Simulation summary

| crystal | symmetry | theory | result |
|---|---|---|---|
| Sr<sub>3</sub>Cu<sub>2</sub>O<sub>5</sub> | #71 | PBEsol | energy of formation -2.01 eV/atom |
| MgCd<sub>3</sub>HgSe<sub>5</sub> | #160 | PET-OMat-S+D3(BJ) (machine-learned potential) | shear modulus (Hill average) 14.14 GPa; Young's modulus (Hill average) 38.68 GPa; elastic constant C11 72.79 GPa; elastic constant C12 39.43 GPa; elastic constant C13 34.90 GPa; elastic constant C33 75.97 GPa |